a-InGaZnO4 (cooling rate 270 K/ps), Ga atom (bonded to 5 O at 1.83 to 2.05 Å), defect-free, quenched sample 8 by HSE06 on r²SCAN geometries (remark: such values missed their lab check; a learned potential made the glass) -> ⁷¹Ga C_Q -17.7 MHz
amorphous indium gallium zinc oxide with an atomic ratio of In:Ga:Zn = 5:1:6, O atom (bonded to 4 In and 1 Zn at 1.97 to 2.55 Å), defect-free, quenched sample 1 by r2SCAN (remark: such values missed their lab check; a learned potential made the glass) -> ¹⁷O quadrupole coupling C_Q (eQV_zz/h) -1.73 MHz, EFG tensor asymmetry 0.26
PH3 adsorbed on amorphous HfO2 with 6.7 OH per nm², coverage 0.84 per nm², intact by HSE06-D3//r²SCAN+rVV10 (remark: not checked against measurements; one small patch, and a learned potential made the glass) -> adsorption energy (negative if bound) -0.70 eV
gas-phase reaction TiMe4 + H2S → TiMe3(SH) + CH4 by PBE0-D3(BJ) (remark: not checked against measurements; the barrier from the reactants' complex may be much higher) -> single-step enthalpy of the transition state relative to separated reactants at 298 K 25.8 kJ/mol, entropy change from separated reactants to the transition state of one step (298 K, 1 bar) -146 J/(mol K)
OH adlayer/TiSi(210) (Si-terminated, b < c < a), 0.97 nm² cell by rev-vdW-DF2 (remark: not checked against measurements; the surface itself rearranges; lies above a mixture of thinner and denser layers in rev-vdW-DF2) -> average formation energy per adsorbate at a coverage of 14.4 nm⁻², relative to gas-phase H2O and H2 -0.86 eV
amorphous form of Ga2O3, O atom (bonded to 3 Ga; 3.19 Å from the defect) at interstitial H (charge +1; as a hydroxyl; nearest metals Ga at 2.4 Å, Ga at 2.5 Å, Ga at 2.6 Å, Ga at 2.7 Å and Ga at 3.2 Å) by HSE06 on r²SCAN geometries (remark: such values missed their lab check; a learned potential made the glass) -> ¹⁷O quadrupole coupling C_Q (eQV_zz/h) 6.10 MHz
loss of one O atom from adsorbed MoOI4 to the Mo(321) surface, leaving MoI4* and O* by r²SCAN+rVV10//rev-vdW-DF2 (remark: the same calculation in rev-vdW-DF2 missed its lab check; only an estimate, as no saddle converged; further bonds break past the saddle) -> ETS − EIS, with the adsorbed reactant as initial state 0.13 eV, apparent activation barrier, referenced to the gas-phase reactant -9.18 eV
alpha-quartz SiO2, C at the Si position by HSE06 -> nearest-neighbor C-O distance (charge state -2) 1.42 Å, C off-site displacement, q = -2 0.15 Å